Calculated properties

Ir$_3$Si$_2$(11$\bar{2}$0) in P$\bar{3}$m1, #164 was studied in r2SCAN meta-GGA, where its specific surface energy equals 2.3 J m⁻².
ZrTa$_{11}$Si$_{24}$(22$\bar{1}$) in C2, #5 was studied in r2SCAN meta-GGA, where its specific surface energy equals 2.2 J m⁻².
Fe$_2$TaGa(110) in Fm$\bar{3}$m, #225 was studied in r2SCAN meta-GGA, where its work function φ equals 4.7 eV.
Within RPBE, Sr$_3$Ag$_4$Ge$_4$(114) in Immm, #71 (remark: on (114), with the saddle 2.30 eV below the gas) is found to have a RPBE energy barrier for dissociative chemisorption of O$_2$(g) of 0.00 eV.